First-principles data

Q: What does r2SCAN+U give for rhombohedral CoBO3 (R-3c)?
A: The max. phonon frequency is 1359 1/cm, the maximum longitudinal phonon frequency at the Gamma point is 1359 1/cm, the mean phonon frequency is 605 1/cm, the Debye temperature θD from the average phonon frequency is 1160 K, the maximum phonon gap width Δω_max is 272 1/cm and the ZPE is 112.5 meV per atom.

Q: What does r²SCAN give for orthorhombic Ba2LaF8 (Immm) (remark: has imaginary modes; may be too low, without LO-TO splitting)?
A: The max. phonon frequency is 394 1/cm.

Q: What does r²SCAN give for Ni3B (Pnma)?
A: The max. phonon frequency is 654 1/cm, the mean phonon frequency is 288 1/cm, the Debye temperature θD from the average phonon frequency is 552 K, the maximum phonon gap width Δω_max is 128 1/cm, the ZPE is 53.5 meV per atom and the cV(298 K) is 0.446 kJ/(kg K).

Q: What does r²SCAN give for orthorhombic Ti5Si4 (Pnma)?
A: The max. phonon frequency is 497 1/cm, the mean phonon frequency is 280 1/cm, the Debye temperature θD from the average phonon frequency is 537 K, the maximum phonon gap width Δω_max is 35 1/cm, the ZPE is 52.1 meV per atom and the cV(298 K) is 0.543 kJ/(kg K).

Q: What does r2SCAN+rVV10 give for Rb5NaAs2 (P63/mmc) (remark: has imaginary modes; may be too low, without LO-TO splitting)?
A: The max. phonon frequency is 277 1/cm.

Task: estimate the r2SCAN+rVV10 result for tetragonal MgZnSe2 (I-42d).
Answer: max. phonon frequency 329 1/cm, maximum longitudinal phonon frequency at the Gamma point 329 1/cm, mean phonon frequency 174 1/cm, Debye temperature θD from the average phonon frequency 334 K, maximum phonon gap width Δω_max 49 1/cm and ZPE 32.4 meV per atom

Task: estimate the r²SCAN result for monoclinic YGeF7 (P2_1).
Answer: max. phonon frequency 701 1/cm, maximum longitudinal phonon frequency at the Gamma point 696 1/cm, mean phonon frequency 310 1/cm, Debye temperature θD from the average phonon frequency 594 K, maximum phonon gap width Δω_max 29 1/cm and ZPE 57.6 meV per atom

Q: What does r²SCAN give for Th3Ge2 (P4/mbm)?
A: The max. phonon frequency is 172 1/cm, the mean phonon frequency is 111 1/cm, the Debye temperature θD from the average phonon frequency is 212 K, the maximum phonon gap width Δω_max is 34 1/cm, the ZPE is 20.6 meV per atom and the cV(298 K) is 0.144 kJ/(kg K).

Q: What does r2SCAN+rVV10 give for Sr3AlSb3 (Cmce)?
A: The max. phonon frequency is 308 1/cm, the maximum longitudinal phonon frequency at the Gamma point is 308 1/cm, the mean phonon frequency is 123 1/cm, the Debye temperature θD from the average phonon frequency is 236 K, the maximum phonon gap width Δω_max is 107 1/cm and the ZPE is 22.9 meV per atom.

Q: What does r2SCAN+rVV10 give for rhombohedral As8Te9 (R-3m) (remark: may be too low, without LO-TO splitting)?
A: The max. phonon frequency is 226 1/cm.

Task: estimate the r²SCAN result for α-Pb3V2O8 (C2).
Answer: max. phonon frequency 901 1/cm, maximum longitudinal phonon frequency at the Gamma point 901 1/cm, mean phonon frequency 316 1/cm, Debye temperature θD from the average phonon frequency 606 K, maximum phonon gap width Δω_max 310 1/cm and ZPE 58.7 meV per atom

Task: estimate the r2SCAN+U result for orthorhombic V2O3F (Amm2).
Answer: max. phonon frequency 739 1/cm, maximum longitudinal phonon frequency at the Gamma point 737 1/cm, mean phonon frequency 376 1/cm, Debye temperature θD from the average phonon frequency 722 K, maximum phonon gap width Δω_max 0 1/cm and ZPE 70.0 meV per atom